First-principles data

## KAcTiO4 (P4/nmm)
DFT (r2SCAN) results
distance to the next valence band: 0.00 eV